[B2GP-PLYP-D3(BJ)//ωB97X-D3(BJ)] gas-phase dissociative electron attachment e⁻ + TiCl3(OMe) → TiCl2(OMe) + Cl⁻ (remark: not checked against measurements): thermochemical threshold energy at 0 K = 0.63 eV
[B2GP-PLYP-D3(BJ)//ωB97X-D3(BJ)] gas-phase dissociative electron attachment e⁻ + SiMe3(NH2) → SiMe2(NH2) + CH3⁻ (remark: not checked against measurements): thermochemical threshold energy at 0 K = 3.84 eV